First-principles data

amorphous Si81B19 oxynitride with 68% N by r2SCAN+rVV10 (remark: a learned potential made the glass) => mean Born charge (B) 2.08 e, mean Born charge (N) -2.25 e, mean Born charge (O) -1.91 e, mean Born charge (Si) 3.28 e
amorphous Hf55Lu40Si5 oxynitride with 50% N by r2SCAN+rVV10 (remark: a learned potential made the glass) => mean Born charge (Hf) 4.60 e, mean Born charge (Lu) 3.67 e, mean Born charge (N) -3.16 e, mean Born charge (O) -2.61 e, mean Born charge (Si) 3.26 e
amorphous zirconium aluminum silicon hafnium oxide (Al/(Zr+Al+Si+Hf) = 0.22, Si/(Zr+Al+Si+Hf) = 0.08, Hf/(Zr+Al+Si+Hf) = 0.07) by r2SCAN+rVV10 (remark: a learned potential made the glass) => mean Born charge (Al) 3.00 e, mean Born charge (Hf) 4.97 e, mean Born charge (O) -2.35 e, mean Born charge (Si) 3.54 e, mean Born charge (Zr) 5.03 e
amorphous zinc gallium tin indium oxide (Ga/(Zn+Ga+Sn+In) = 0.15, Sn/(Zn+Ga+Sn+In) = 0.14, In/(Zn+Ga+Sn+In) = 0.11) by r2SCAN+rVV10 (remark: a learned potential made the glass) => mean Born charge (Ga) 2.90 e, mean Born charge (In) 3.25 e, mean Born charge (O) -2.07 e, mean Born charge (Sn) 3.91 e, mean Born charge (Zn) 2.15 e
amorphous zirconium titanium tantalum lutetium oxide (Ti/(Zr+Ti+Ta+Lu) = 0.27, Ta/(Zr+Ti+Ta+Lu) = 0.21, Lu/(Zr+Ti+Ta+Lu) = 0.07) by r2SCAN+rVV10 (remark: a learned potential made the glass) => mean Born charge (Lu) 4.14 e, mean Born charge (O) -2.58 e, mean Born charge (Ta) 6.12 e, mean Born charge (Ti) 4.94 e, mean Born charge (Zr) 5.43 e
amorphous silicon phosphorus aluminum oxide (P/(Si+P+Al) = 0.21, Al/(Si+P+Al) = 0.1) by r2SCAN+rVV10 (remark: a learned potential made the glass) => mean Born charge (Al) 2.73 e, mean Born charge (O) -1.59 e, mean Born charge (P) 3.46 e, mean Born charge (Si) 3.28 e
amorphous gallium tin zinc oxide (Sn/(Ga+Sn+Zn) = 0.35, Zn/(Ga+Sn+Zn) = 0.2) by r2SCAN+rVV10 (remark: a learned potential made the glass) => mean Born charge (Ga) 3.05 e, mean Born charge (O) -2.05 e, mean Born charge (Sn) 4.06 e, mean Born charge (Zn) 2.21 e
a-HfScON (28.2 at.% Hf, 12.1 at.% Sc, 29.8 at.% O and 29.8 at.% N) by r2SCAN+rVV10 (remark: a learned potential made the glass) => mean Born charge (Hf) 4.75 e, mean Born charge (N) -3.32 e, mean Born charge (O) -2.72 e, mean Born charge (Sc) 3.80 e